Computed values

## free-standing (001) slab of polar orthorhombic (Pca21) ZrO2 with 6 cation layers, polarization along c, 1×2 cell, OH⁻-capped positive face and H⁺-capped negative face with 2 of each per cell, 1 Nb replacing Zr and 1 N replacing O per 53 Å² cell, dopants in the outermost cation layer of the H⁺-capped face
r2SCAN on r2SCAN+rVV10 geometries results
remark: not checked against measurements
solution energy of Nb taking up monoclinic NbON and giving off monoclinic ZrO2: -0.774 eV per Nb